At the HSE level, LiScU2O4Cl8 (space group C2) shows a computed band gap with spin-orbit coupling of 3.40 eV.